Simulation summary

cadmium zinc fluoride (Cd$_{2}$ZnF$_{6}$) (P$\bar{3}$m1) was studied in DD-PBE0, where its calculated smallest direct gap equals 6.798 eV.